First-principles data

| Crystal | Case | Functional | Remark | Result |
|---|---|---|---|---|
| thermal ALD of Ni2Si on Ni-terminated δ-Ni2Si(100) (axes b < a < c) from Ni(iPr-amd)2, then Si3H8 | doses: 10 Pa for 2 s then 100 Pa for 10 s, with 5 s purges, iPr-amd: N,N'-diisopropylacetamidinate | a mean-field microkinetic model on optB88-vdW//rev-vdW-DF2 (worse than guessing on published processes) | this model missed its lab check; growth from the precursor alone may be false; the model has no sink for the precursor's carbon, so any that stays limits growth; saturation is unsure, as dense layers rebuild the surface; unlimited, CVD-like growth from an endless supply of gas, off the film's composition, with solid C favoured; the precursor alone deposits more if its residues can form a compound | net number of Ni atoms deposited per unit area per cycle at 300 °C 130 atoms/nm²; net number of Si atoms deposited per unit area per cycle at 300 °C 270 atoms/nm² |
| NiSi2 film grown by thermal ALD from successive Ni(PF3)4, SiHCl3 and H2 exposures, in that order, on Si-terminated NiSi2(111) | doses: 10 Pa for 2 s then 100 Pa for 10 s then 100 Pa for 10 s, with 5 s purges | a mean-field microkinetic model on optB88-vdW//rev-vdW-DF2 (worse than guessing on published processes) | this model missed its lab check; saturation is unsure, as dense layers rebuild the surface; no growth of NiSi2; that may be false, as this functional puts deposition too far uphill | net number of Ni atoms deposited per unit area per cycle at 100 °C 0.00 atoms/nm²; net number of Si atoms deposited per unit area per cycle at 100 °C 0.00 atoms/nm²; net number of Ni atoms deposited per unit area per cycle at 200 °C 0.00 atoms/nm²; net number of Si atoms deposited per unit area per cycle at 200 °C 0.00 atoms/nm²; net number of Ni atoms deposited per unit area per cycle at 300 °C 0.00 atoms/nm²; net number of Si atoms deposited per unit area per cycle at 300 °C 0.00 atoms/nm² |
| AB-type thermal ALD of NiSi on Ni/Si-terminated NiSi(111) (A = NiCp(NO), B = SiH4) | doses: 10 Pa for 2 s then 100 Pa for 10 s, with 5 s purges | a mean-field microkinetic model on r²SCAN+rVV10//rev-vdW-DF2 (worse than guessing on published processes) | this model missed its lab check; the model has no sink for the precursor's carbon, so any that stays limits growth; saturation is unsure, as dense layers rebuild the surface; no growth of NiSi, with solid Si3N4 favoured; that may be false, as this functional puts deposition too far uphill | net number of Ni atoms deposited per unit area per cycle at 100 °C 0.00 atoms/nm²; net number of Si atoms deposited per unit area per cycle at 100 °C 0.00 atoms/nm² |